Compound  Symmetry  Functional  Magnetization M [Bohr magnetons per atom]
4H-BaMnO3  P63/mmc  r²SCAN+U+rVV10  0.00
FeVSb2O8  Imm2  r²SCAN+U  0.25